crystal  symmetry  system  method  remark  result
zinc-blende InAs  F-43m  W on In's site, charge +1, 2 unpaired electrons, no free-carrier scattering, 1e20 defects/cm³  HSE06 (partly with r2SCAN force constants) + T-matrix and Boltzmann transport  the same calculation in r2SCAN missed its lab check on dopants that give free carriers; leaves out scattering by the defect's spin or reorientation  phonon thermal conductivity at 300 K with the defect's mass mismatch but unchanged force constants 21.0 W m-1 K-1
ZnInGaO4  R3m  W on In's site, ordered model, charge +3, no free-carrier scattering, 1e20 defects/cm³  PBEsol (partly with r2SCAN force constants) + T-matrix and Boltzmann transport  the same calculation in r2SCAN missed its lab check on dopants that give free carriers; the defect's scattering is probably a little low; the change in the bonds probably reaches beyond the atoms calculated; the real, disordered material conducts heat much less well  phonon thermal conductivity parallel to the c-axis at T = 300 K 11.6 W m-1 K-1
tetragonal rutile SnO$_{2}$  -  As$_\text{O}$ defect, defect charge +3, off-center As resembling an interstitial next to a vacancy, scattering by free carriers excluded, 1e20 defects per cm³  PBEsol (partly with r2SCAN force constants) + T-matrix and Boltzmann transport  the same calculation in r2SCAN missed its lab check on dopants that give free carriers; the defect's scattering is probably a little low  κ$_{lat}$ perpendicular to c at 300 K 15.0 W m-1 K-1; phonon thermal conductivity parallel to the c-axis at T = 300 K 22.2 W m-1 K-1
GaAs  -  Cl$_\text{i}$ defect, q = +1, n$_{def}$ = 1 × 10²⁰ cm⁻³, no scattering by free carriers  r2SCAN + T-matrix and Boltzmann transport  this method missed its lab check on dopants that give free carriers; the defect's scattering is probably a little low; rough, as an atom is too loosely held to be harmonic  lattice contribution to thermal conductivity at 300 K including boundary scattering with L$_{b}$ = 20 nm 5.41 W m-1 K-1; lattice contribution to thermal conductivity at 300 K including boundary scattering with L$_{b}$ = 100 nm 10.1 W m-1 K-1; lattice contribution to thermal conductivity at 300 K including boundary scattering with L$_{b}$ = 1000 nm 16.0 W m-1 K-1
ZnO  -  Au$_\text{Zn}$ defect, orientational average, Au in an off-center position, net defect charge +1, free-carrier scattering omitted  PBEsol (partly with r2SCAN force constants) + T-matrix and Boltzmann transport  the same calculation in r2SCAN missed its lab check on dopants that give free carriers; the defect's scattering is probably a little low; sensitive to a small gap between the defect's levels  κ$_{lat}$(300 K) at a defect concentration of 1×10¹⁷ cm⁻³ 46.3 W m-1 K-1; lattice thermal conductivity at 300 K for a defect concentration of 1 × 10¹⁸ cm⁻³ 45.6 W m-1 K-1; lattice heat conductivity for 1 × 10¹⁹ defects per cubic centimeter at 300 K 40.4 W m-1 K-1; lattice thermal conductivity at 300 K for a defect concentration of 1 × 10²⁰ cm⁻³ 25.5 W m-1 K-1; κ$_{L}$ at 300 K with 1 × 10²¹ defects/cm³ 9.49 W m-1 K-1
c-In$_{2}$O$_{3}$  -  Cr$_\text{In}$ defect, 1×10²⁰ cm⁻³ of neutral defects at In(C2) sites, each with 3 unpaired electrons  r2SCAN + T-matrix and Boltzmann transport  this method missed its lab check; leaves out scattering by the defect's spin or reorientation  lattice contribution to thermal conductivity at 300 K including boundary scattering with L$_{b}$ = 20 nm 3.64 W m-1 K-1; lattice contribution to thermal conductivity at 300 K including boundary scattering with L$_{b}$ = 100 nm 6.09 W m-1 K-1; lattice contribution to thermal conductivity at 300 K including boundary scattering with L$_{b}$ = 1000 nm 10.3 W m-1 K-1
β-Ga2O3  C2/m  K on Ga's site, octahedral Ga site, charge -2, no free-carrier scattering, 1e20 defects/cm³, averaged over directions  PBEsol (partly with r2SCAN force constants) + T-matrix and Boltzmann transport  the same calculation in r2SCAN missed its lab check on dopants that give free carriers; the defect's scattering is probably a little low  κ$_{lat}$ at 300 K with the defect modeled as a pure force-constant perturbation 12.6 W m-1 K-1
β-Si$_{3}$N$_{4}$  -  As$_\text{N}$ defect, 6h N site, charge -2, As relaxed off-centre, no free-carrier scattering, direction-averaged  HSE06 (partly with r2SCAN force constants) + T-matrix and Boltzmann transport  the same calculation in r2SCAN missed its lab check on dopants that give free carriers; the defect's scattering is probably a little low; may not be converged in the phonon mesh; this method makes the pure crystal's conductivity far too high  κ$_{lat}$(300 K) at a defect concentration of 1×10¹⁷ cm⁻³ 203 W m-1 K-1; lattice thermal conductivity at 300 K for a defect concentration of 1 × 10¹⁸ cm⁻³ 194 W m-1 K-1; lattice heat conductivity for 1 × 10¹⁹ defects per cubic centimeter at 300 K 144 W m-1 K-1; lattice thermal conductivity at 300 K for a defect concentration of 1 × 10²⁰ cm⁻³ 62.2 W m-1 K-1
MgO  -  Hf$_\text{Mg}$ defect, +1 charge state with 1 unpaired e⁻, excluding scattering by free carriers  PBEsol (partly with r2SCAN force constants) + T-matrix and Boltzmann transport  the same calculation in r2SCAN missed its lab check on dopants that give free carriers; the defect's scattering is probably a little low; leaves out scattering by the defect's spin or reorientation; the force constants are rough; sensitive to a small gap between the defect's levels  κ$_{lat}$(300 K) at a defect concentration of 1×10¹⁷ cm⁻³ 54.2 W m-1 K-1; lattice thermal conductivity at 300 K for a defect concentration of 1 × 10¹⁸ cm⁻³ 53.5 W m-1 K-1; lattice heat conductivity for 1 × 10¹⁹ defects per cubic centimeter at 300 K 48.6 W m-1 K-1; lattice thermal conductivity at 300 K for a defect concentration of 1 × 10²⁰ cm⁻³ 31.7 W m-1 K-1; κ$_{L}$ at 300 K with 1 × 10²¹ defects/cm³ 10.5 W m-1 K-1
wurtzite BeO  P6$_{3}$mc  B$_\text{i}$ defect, q = +3, n$_{def}$ = 1 × 10²⁰ cm⁻³, no scattering by free carriers  HSE06 (partly with r2SCAN force constants) + T-matrix and Boltzmann transport  the same calculation in r2SCAN missed its lab check on dopants that give free carriers; the defect's scattering is probably a little low  κ$_{lat}$ perpendicular to c at 300 K 160 W m-1 K-1; phonon thermal conductivity parallel to the c-axis at T = 300 K 150 W m-1 K-1
rutile GeO$_{2}$  P4$_{2}$/mnm  H$_\text{i}$ defect, q = +1, n$_{def}$ = 1 × 10²⁰ cm⁻³, no scattering by free carriers  HSE06 (partly with r2SCAN force constants) + T-matrix and Boltzmann transport  the same calculation in r2SCAN missed its lab check on dopants that give free carriers; the defect's scattering is probably a little low  κ$_{lat}$ perpendicular to c at 300 K 40.1 W m-1 K-1; phonon thermal conductivity parallel to the c-axis at T = 300 K 65.0 W m-1 K-1
beta-SiC  -  Ni$_\text{i}$ defect, charge state +1, 1 unpaired electron, free-carrier scattering neglected, defect concentration 1 × 10²⁰ cm⁻³  PBEsol (partly with r2SCAN force constants) + T-matrix and Boltzmann transport  the same calculation in r2SCAN missed its lab check on dopants that give free carriers; the defect's scattering is probably a little low; leaves out scattering by the defect's spin or reorientation; may not be converged in the phonon mesh; sensitive to a small gap between the defect's levels  lattice contribution to thermal conductivity at 300 K including boundary scattering with L$_{b}$ = 20 nm 29.2 W m-1 K-1; lattice contribution to thermal conductivity at 300 K including boundary scattering with L$_{b}$ = 100 nm 62.4 W m-1 K-1; lattice contribution to thermal conductivity at 300 K including boundary scattering with L$_{b}$ = 1000 nm 97.3 W m-1 K-1
c-BP  -  H$_\text{P}$ defect, H relaxes away from the ideal site, net defect charge +2, phonon scattering by carriers not included  r2SCAN + T-matrix and Boltzmann transport  this method missed its lab check on dopants that give free carriers  κ$_{lat}$(300 K) at a defect concentration of 1×10¹⁷ cm⁻³ 470 W m-1 K-1; lattice thermal conductivity at 300 K for a defect concentration of 1 × 10¹⁸ cm⁻³ 449 W m-1 K-1; lattice heat conductivity for 1 × 10¹⁹ defects per cubic centimeter at 300 K 333 W m-1 K-1; lattice thermal conductivity at 300 K for a defect concentration of 1 × 10²⁰ cm⁻³ 137 W m-1 K-1
C  Fd$\bar{3}$m  W$_\text{C}$ defect, W relaxes away from the ideal site, net defect charge +2, phonon scattering by carriers not included  r2SCAN + T-matrix and Boltzmann transport  this method missed its lab check on dopants that give free carriers  κ$_{lat}$(300 K) at a defect concentration of 1×10¹⁷ cm⁻³ 2290 W m-1 K-1; lattice thermal conductivity at 300 K for a defect concentration of 1 × 10¹⁸ cm⁻³ 2040 W m-1 K-1; lattice heat conductivity for 1 × 10¹⁹ defects per cubic centimeter at 300 K 1180 W m-1 K-1; lattice thermal conductivity at 300 K for a defect concentration of 1 × 10²⁰ cm⁻³ 317 W m-1 K-1
cubic AlP  -  Cr$_\text{Al}$ defect, defect charge +1, spin moment 2 μ$_{B}$, concentration 1·10²⁰ cm⁻³, neglecting scattering by free electrons and holes  PBEsol (partly with r2SCAN force constants) + T-matrix and Boltzmann transport  the same calculation in r2SCAN missed its lab check on dopants that give free carriers; the defect's scattering is probably a little low; leaves out scattering by the defect's spin or reorientation  lattice contribution to thermal conductivity at 300 K including boundary scattering with L$_{b}$ = 20 nm 9.81 W m-1 K-1; lattice contribution to thermal conductivity at 300 K including boundary scattering with L$_{b}$ = 100 nm 20.4 W m-1 K-1; lattice contribution to thermal conductivity at 300 K including boundary scattering with L$_{b}$ = 1000 nm 37.8 W m-1 K-1